At the r2SCAN level, Ti3Mn2Ga6 in Pmmn shows a ⟨V_Bader⟩(Ti) of 11.2 Å^3, a ⟨V_Bader⟩(Mn) of 13.4 Å^3 and a ⟨V_Bader⟩(Ga) of 17.9 Å^3.
At the r2SCAN level, Ti4Nb2In2C in I4/mmm shows a ⟨V_Bader⟩(Ti) of 11.8 Å^3, a ⟨V_Bader⟩(Nb) of 19.5 Å^3, a ⟨V_Bader⟩(In) of 25.1 Å^3 and a ⟨V_Bader⟩(C) of 13.2 Å^3.
At the r²SCAN+rVV10 level, Cs2ScInI6 in Fm-3m shows a ⟨V_Bader⟩(Cs) of 45.5 Å^3, a ⟨V_Bader⟩(Sc) of 11.3 Å^3, a ⟨V_Bader⟩(In) of 26.9 Å^3 and a ⟨V_Bader⟩(I) of 53.6 Å^3.
According to r²SCAN+rVV10, FeNb4V3Se20 in Pm has a ⟨V_Bader⟩(Fe) of 10.9 Å^3, a ⟨V_Bader⟩(Nb) of 12.8 Å^3, a ⟨V_Bader⟩(V) of 10.1 Å^3 and a ⟨V_Bader⟩(Se) of 25.7 Å^3.